| compound | space group | case | theory | density of states N(E) averaged over approximately EF ± 0.4 eV [states/eV per atom] |
|---|---|---|---|---|
| PdAu2Cu4Sn5 | P3m1 | Li_Cu (site 1 of 4), on 1 of 12 sublattice sites | r²SCAN+rVV10 | 0.383 |
| Ca5Y3S8 | R-3m | Hf_Ca (site 1 of 3), on 1 of 10 sublattice sites | r2SCAN meta-GGA | 0.338 |